Computed values

With DFT-LDA, we obtain for a SnSSe (S-Sn-Se from the bottom) on HfSe2 bilayer in AbC CbA stacking (registry given bottom first, anions in caps, strained to a shared lattice constant a) (remark: not checked against measurements; rough, as the gap is nearly or fully closed) an energy relative to AbC AcB stacking of 77.41 meV per unit cell, an interlayer spacing between the facing atomic planes of 3.535 Å and an electrostatic potential step (vacuum above minus below) of 252.8 mV.
Calculations on an F atom (in C5H4F3O2, which has no bond to the surface; bonded to C; one of 3 alike) of reacted trifluoroacetylacetone (enol) (split into C5H4F3O2 (with no bond to the surface) and H (on N)) on (0001) face of beta-Si3N4 bearing 6.0 NH2 and 6.0 NH species per square nanometre (θ = 0.67 nm⁻²) with r2SCAN ΔSCF on r2SCAN+rVV10 geometries (remark: not checked against measurements; other products may be lower) yield a core-level F 1s binding-energy shift (relative to F bonded to C in gaseous Htfac) of -2.14 eV, an initial-state part of the F 1s shift (relative to F bonded to C in gaseous Htfac) of -1.06 eV and a final-state (screening) part of the F 1s shift (relative to F bonded to C in gaseous Htfac) of -1.08 eV.
With r2SCAN molecular dynamics, we obtain for a lattice Se atom given an initial recoil energy in WSe2 (2H structure, 3-fold W coordination, 150 atoms per simulation cell, 0 K, r2SCAN+rVV10 lattice, initial velocity ≈3° from [000-1] and 128° from one of the atom's outgoing bond vectors, along a line missing the W 4.9 Å ahead by 0.2 Å) (remark: not checked against measurements) a threshold displacement energy (for any lasting damage) of 44.8 eV and a threshold displacement energy (for a Frenkel pair, not necessarily of the struck atom) of 44.8 eV.
Calculations on Ir(EtCp)(chd) adsorbed on Ir(111) precovered with 5.6 NH per nm² (1.61 nm² cell, chd: 1,3-cyclohexadiene) with RPBE//rev-vdW-DF2 (remark: the same calculation in rev-vdW-DF2 missed its lab check on clean surfaces; the layer rearranges into a lower form than its reference; the search may have missed a lower arrangement of the layer; it binds differently on the clean surface) yield a change in adsorption energy from the clean surface (positive if weaker) of -0.05 eV.
With HSE06 hybrid DFT, we obtain for Ga on P's site in zinc-blende GaP [F-43m] (net spin 3 μB at charge +1 and 2 μB at charge 0) (remark: the spin is unsure; such values missed their lab check) an emission width at 0 K (electron capture at charge +1) of 0.20 eV.
Calculations on a Ga atom (bonded to 5 O; 3.76 Å from the defect) at interstitial H (charge -1; as H on metal; nearest metals Ga at 1.6 Å, Ga at 2.3 Å, Ga at 3.0 Å, Ga at 3.1 Å and Ga at 3.2 Å) in Ga2O3 in the amorphous phase with r2SCAN meta-GGA (remark: not checked against measurements; a learned potential made the glass; usually not the lowest form at this charge; without the cell's charged background, about 0.2 eV higher per unit of positive charge; with the core hole its sign may differ) yield an initial-state Ga 1s binding-energy shift (relative to its element's mean in the defect-free film) of -0.43 eV and an initial-state Ga 1s binding-energy shift (relative to the same atom without the defect) of -0.23 eV.
Calculations on cleavage on the (0001) plane of Hf [P63/mmc] (cut between atomic planes 2.52 Å apart) with r2SCAN+rVV10 on r2SCAN geometries (remark: not checked against measurements; r2SCAN probably overstates the clean faces' magnetism) yield a relaxed work of separation (both faces together, in the 1×1 cell) of 4.28 J/m², a rigid work of separation (both faces together, unrelaxed) of 4.47 J/m² and a peak traction (in rigid separation, estimated at r2SCAN's peak opening) of 22.5 GPa.
Calculations on a Zn atom (bonded to 4 O; 3.07 Å from the defect) at an O vacancy with one H 3.1 Å away (charge -1; as H on metal; the missing O was bonded to 2 Ga and 1 Zn; the metals nearest to the vacant site are In at 1.8 Å, Zn at 2.1 Å, Ga at 2.7 Å, In at 3.0 Å and Ga at 3.1 Å) in non-crystalline In–Ga–Zn oxide with [In]:[Ga]:[Zn] = 1:1:2 with r2SCAN meta-GGA (remark: such values missed their lab check; a learned potential made the glass; it may ionize in a larger cell; metals trap two of the electrons, and in HSE06 such forms are almost never as stable as charge +1) yield a quadrupole coupling C_Q of ⁶⁷Zn of -18.3 MHz and a field-gradient asymmetry η of 0.52.
Calculations on the gas-phase reaction Si(CH3)3(NHSi(CH3)3) + SiCl(OSiH3)3 → SiCl(CH3)3 + Si(CH3)3(NHSi(OSiH3)3) (second reactant: a molecular model of a chloride; surface modeled: silica) with ωB97X-D3(BJ) yield a reaction entropy at 298 K and 1 bar of -18.5 J/(mol K).
With r2SCAN meta-GGA, we obtain for an In atom (neighbours O at 2.06, 2.12, 2.14, 2.21 and 2.28 Å; nearest metal Ga at 3.01 Å; 2.59 Å from the defect) at an O vacancy holding one H (charge 0; as H on metal; the missing O was bonded to 3 In and 1 Zn; nearest metals Zn at 2.3 Å, In at 2.3 Å, In at 2.3 Å, In at 2.6 Å and In at 3.0 Å) in non-crystalline In–Ga–Zn oxide with [In]:[Ga]:[Zn] = 1:3:6 (remark: not checked against measurements; a learned potential made the glass; it may ionize in a larger cell; this method's Ga and In couplings were 30 to 70% too small in two measured radicals; the isotropic part lacks core polarization; this form is never the stable one in HSE06) an isotropic ¹¹⁵In hyperfine coupling of 422 MHz, a principal ¹¹⁵In hyperfine value (smallest in size) of 416 MHz, a principal ¹¹⁵In hyperfine value (middle in size) of 418 MHz and a principal ¹¹⁵In hyperfine value (largest in size) of 430 MHz.
With optB86b-vdW, we obtain for a bilayer of ZrSSe (S-Zr-Se from the bottom) on ZrSe2 in AbC BaC stacking (sites lettered from the bottom, anions in capitals, strained to a common lattice) (remark: not checked against measurements) an electrostatic potential step (vacuum above minus below) of -85.1 mV, an interlayer shear mode of rigid layers of 13.7 cm-1 and an interlayer breathing mode of rigid layers of 33.6 cm-1.
With HSE06 on r2SCAN geometries, we obtain for interstitial Mg at the full screw dislocation core in BN [No. 216] (b = 1/2⟨110⟩, ξ ∥ ⟨110⟩, lowest-energy core among those found, 10.2 Å of line per defect) (remark: the same calculation in r2SCAN missed its lab check in Si) a binding energy to the dislocation (positive if they attract, Fermi level at mid-gap, charge 0 at the core and +2 in the bulk) of 7.60 eV, a binding energy to the dislocation (positive if they attract, charge +2) of 5.78 eV, a binding energy to the dislocation (positive if they attract, charge 0) of 7.61 eV and a binding energy to the dislocation (positive if they attract, charge -2) of 9.75 eV.
Calculations on Pt(PF3) adsorbed on Si-terminated PtSi(011) (axes b < a < c) precovered with 12.7 Pt per nm² (1.58 nm² cell) with rev-vdW-DF2 (remark: the surface itself rearranges; the layer rearranges into a lower form than its reference; an adsorbed state may be short-lived; the layer is metastable) yield a net Bader charge on the adsorbate of -0.16 e, a work function change on adsorption of 0.05 eV and a highest harmonic wavenumber of the adsorbate of 851 cm-1.
With r2SCAN meta-GGA, we obtain for Ru substituting for Si at the coincidence interface of Si-terminated CoSi2(111) with Ru(0001) (most stable site, one solute atom per 0.86 nm², matched at 7:13 surface cells, rotated by 5.2°, Ru strained by 2% and 2%) (remark: an idealized interface, with no sites tried inside the Ru) a shortest Ru-Si distance from the solute of 2.36 Å, a shortest Ru-Co distance from the solute of 2.62 Å, a Bader charge of the Ru solute of -0.88 e and a Voronoi volume of the Ru solute of 11.4 Å³.
With HSE06 hybrid DFT, we obtain for I replacing Se in 2H-MoSe2 [No. 194] (remark: not converged with the cell's size; this method missed its lab check on levels) an emission width at 300 K (hole capture at charge 0) of 0.20 eV.
Calculations on Cu replacing Mg in MgZnSe2 [No. 115] (ordered alloy, elemental reference states for all atomic chemical potentials) with r2SCAN+rVV10 with HSE06 band edges (remark: not checked against measurements) yield a formation energy with Fermi level in mid gap of 2.95 eV and a most stable charge with Fermi level in mid gap of -1 e.
Calculations on a C atom (in C4H12NSi; bonded to 3 H and N; one of 2 alike) of reacted SiMe3(NMe2) (split into C4H12NSi (on Ta), CH2 (on Ta) and H (on Ta)) on bare θ-TaN(0001), ending in Ta (θ = 1.12 nm⁻²) with r2SCAN ΔSCF on r2SCAN+rVV10 geometries (remark: its lab check passed, but had no case like this; the surface is metastable, as it has a lower form; other products may be lower) yield a core-level C 1s binding energy (from the Fermi level, calibrated to one measured line) of 285.62 eV.
With r2SCAN meta-GGA, we obtain for the complex formed by antisite P on the In sublattice and Mg replacing In in InP (charge 0, C1 symmetry, local vibrational mode: the 3rd highest of 12 found about its light atoms) (remark: further local modes may be missing; less sure, as it changed much with one k-point; may lie within the host's longitudinal optical band) a share of the mode's kinetic energy (on the defect's P) of 0.28, a share of the mode's kinetic energy (on the defect's Mg) of 0.16, a share of the mode's kinetic energy (on a P 2.30 Å from the defect's P) of 0.10, a share of the mode's kinetic energy (on a P 2.51 Å from the defect's Mg, the higher in share of 2 such) of 0.07, a share of the mode's kinetic energy (on a P 2.25 Å from the defect's P) of 0.07 and a share of the mode's kinetic energy (on a P 2.31 Å from the defect's P) of 0.07.
Calculations on Pd replacing Sn in rutile SnO2 (charge -1, spin 1/2, about C2h symmetry, nucleus: O with 1 Pd at 2.04 Å and 2 Sn at 2.05 Å, 2.04 Å from the atom with the most spin, mean of 2 alike) with HSE06 hybrid DFT yield a net p spin on the atom (in its PAW sphere) of 0.013 electrons.
Calculations on hydrogen transfer to the surface (Si3H8* → SiH3SiH2SiH2* + H*) on Si-terminated TaSi2(10-12) with an initial Si adatom density of 11.8 nm⁻² (A = 1.53 nm²) with optB88-vdW//rev-vdW-DF2 (remark: not checked against measurements) yield a reaction energy (each species adsorbed separately) of -1.13 eV.
With optB88-vdW//rev-vdW-DF2, we obtain for N2H4 adsorbed on Mo(110) precovered with 5.3 Cl per nm² (1.12 nm² cell) (remark: the same calculation in rev-vdW-DF2 missed its lab check on clean surfaces) a change in adsorption energy from the clean surface (positive if weaker) of 0.22 eV.
With r2SCAN on r2SCAN+rVV10 geometries, we obtain for a surface Ti atom (bonded to H and 5 N; 0.1 Å above the adsorbate-free surface's top heavy atom; one of 2 alike) beside the adsorbed product of the step B2H6 → H* + B2H5* (B2H6 dissociates at its B-H bond) on clean TiN(100) (θ = 0.86 nm⁻²) (remark: the product may have lower forms) a Bader charge of Ti (ground state) of 1.89 e, a Bader charge of Ti (with the core hole, counting its charge) of 1.50 e and a range of the initial-state Ti 2p3/2 shifts over the like atoms (highest less lowest) of 0.10 eV.
Calculations on the complex formed by Lu replacing Hf and In replacing Hf in monoclinic HfO2 [No. 14] (N↑ − N↓ equivalent to 1 μB at q = -1 and 0 μB at q = -2, higher-lying local minimum at q = -1) with r2SCAN meta-GGA (remark: one charge is never the lowest (negative U); the pair isn't bound at some charges; depends on the cell's size; from an extrapolated curve; such values missed their lab check) yield a relaxation energy (charge -1, from the geometry of charge -2) of 0.32 eV and a Huang Rhys factor (charge -1, from the geometry of charge -2) of 4.9.
Calculations on a Ga atom (bonded to 4 O at 1.81 to 1.88 Å) (the higher in coupling of 2 such) in amorphous ternary oxide containing gallium and zinc in a mole ratio of 1 to 2 (defect-free quenched configuration #3) with HSE06 on r2SCAN geometries (remark: such values missed their lab check; a learned potential made the glass) yield a quadrupole coupling C_Q of ⁷¹Ga of 12.5 MHz.
Calculations on an ordered monolayer of the carboxylic acid C11H5F17O2 (R-COOH → RCOO* + ½ H2, R = 1H,1H,2H,2H-perfluorodecyl) on bare Cu(110) (2.79 molecules per nm², 1 per cell) with r2SCAN+rVV10 on rev-vdW-DF2 geometries (remark: this kind of calculation missed its lab check; such changes were mostly too negative; a thicker slab binds a little more weakly) yield a change in work function on coating of 0.87 eV.
Calculations on ClF3 on H-terminated Si(110), all top-layer Si dangling bonds capped by H (coverage 0.80 per nm², reacted: split into Cl (on Si) and 3 × F (on Si), 3 Cl-F bonds opened) with ωB97M-V//r2SCAN+rVV10 (remark: not checked against measurements; other products may be lower) yield a reactive adsorption energy from the gas (negative if exothermic) of -11.64 eV.
With PBEsol on rescaled r2SCAN geometries, we obtain for a free-standing 0.71 nm thick (111) film of Ag [Fm-3m] (3 atomic layers, with 6.9 O atoms/nm² adsorbed in an ordered layer on the top face) a density of states at the Fermi level (per atom of the conductor) of 0.539 states/(eV atom).
Calculations on interstitial N near the a-HfO2/a-In3GaZn2O8 interface (0.6 Å into the amorphous In3GaZn2O8 from interface 2, bonded to 2 O at charge +3, bonded to 2 Hf + 1 In + 1 O at charge -1, Fermi level at the VBM of amorphous In3GaZn2O8, against N2 molecules) with HSE06 hybrid DFT (remark: one site in one model; includes a wider rearrangement of the stack; not converged with the cell's size; not checked against measurements) yield a formation energy (charge +3) of -1.76 eV, a formation energy (charge +2) of -0.34 eV and a formation energy (charge +1) of 1.60 eV.
With HSE06 hybrid DFT, we obtain for interstitial O near the interface of amorphous HfO2 on amorphous InGa3Zn2O8 (1.1 Å into the amorphous InGa3Zn2O8 from interface 1, bonded to 1 Hf + 1 O at charge +2, bonded to 1 Ga + 1 Hf + 1 In at charge -2) (remark: one site in one model; a metastable level; the glass itself may hold the carrier; includes a wider rearrangement of the stack; not converged with the cell's size; this method missed its lab check; includes rebonding) a mass-weighted displacement ΔQ between the charge states (0/-1) of 25.5 amu^½ Å.
With DD-RSH-CAM, we obtain for a Pd interstitial in cubic La2O3 (remark: a lower state may be missing; the guest may have taken a host atom's site; less sure for a partly filled d or f shell; r2SCAN misplaces the host's 4f levels; the host's gap may be too wide; this method missed its lab check) a transition level above valence band (0/-2) of 5.18 eV, a transition level below conduction band (0/-2) of 1.04 eV, a transition level above valence band (-2/-3) of 5.69 eV and a transition level below conduction band (-2/-3) of 0.53 eV.
With ωB97M-V with measured sublimation enthalpies, we obtain for the reaction 1/2 [RhCl(CO)2]2(g) + 1/2 H2O2(g) → Rh(s) + 2 CO(g) + 1/2 O2(g) + HCl(g) (remark: this method missed its lab check) a reaction enthalpy at 298 K of 1.25 eV.
With G0W0@ωB97X-D3(BJ)//ωB97X-D3(BJ), we obtain for gaseous Si(NH2)(OMe)3 (name: aminotrimethoxysilane) a binding energy of occupied level 1 (counted from the highest, with levels of like energy grouped) of 10.1 eV, a binding energy of occupied level 2 (counted from the highest, with levels of like energy grouped) of 10.9 eV, a binding energy of occupied level 3 (counted from the highest, with levels of like energy grouped) of 11.3 eV, a binding energy of occupied level 4 (counted from the highest, with levels of like energy grouped) of 11.6 eV, a binding energy of occupied level 5 (counted from the highest, with levels of like energy grouped) of 11.9 eV and a binding energy of occupied level 6 (counted from the highest, with levels of like energy grouped) of 12.2 eV.